Simulation summary

When Fe8Al3 (R-3m) (spins ferromagnetic) is calculated with MS2, the density of electronic states g(E) within roughly 0.4 eV on either side of the Fermi level is 0.724 states/eV per atom, the spin polarisation near the Fermi level is -30.29 % and the maximum local spin moment is 2.326 μB. We ran DFT-LDA on AmP (R-3m) (remark: not the ground state) and found that its density of electronic states g(E) within roughly 0.4 eV on either side of the Fermi level is 2.128 states/eV per atom and its maximum local spin moment is 5.897 μB.